Calculated properties

Crystal & System & Method & Remark & Si 2p core-level shift relative to the mean binding energy inside defect-free Si [eV] \\
\hline
Si(001) with an overlayer of SiO₂ (model 2) & Si atom (bonded to 3 Si at 2.35 to 2.41 Å; 0.0 Å from the defect's centre; 0.9 Å into the Si from the interface) at a Si dangling bond (backed by three Si, a model of the Pb1 centre) (charge -1; 0.9 Å into the Si from the interface) in a stack & HSE06 ΔSCF & atoms' shifts narrowly missed their lab check; one small model of the interface; the frozen core made Si's shifts 12% too large in test molecules & -1.53 \\